Simulation summary

amorphous InGaZnO₄ with a low mass density of 5.24 g cm⁻³, O atom (bonded to 2 Ga and 1 Zn; 2.87 Å from the defect) at an O vacancy holding one H (charge -1; as H on metal; the missing O was bonded to 1 Ga and 2 Zn; nearest metals Zn at 1.3 Å, Zn at 1.6 Å, Ga at 1.7 Å, In at 3.1 Å and Zn at 3.5 Å) by r2SCAN meta-GGA (remark: not checked against measurements; a learned potential made the glass; metals trap two of the electrons, and in HSE06 such forms are almost never as stable as charge +1; without the cell's charged background, about 0.2 eV higher per unit of positive charge; with the core hole its sign may differ) -> O 1s binding energy shift without final-state effects, relative to the O average in the defect-free film -0.14 eV, O 1s binding energy shift in the initial-state approximation, relative to the same atom without the defect -0.04 eV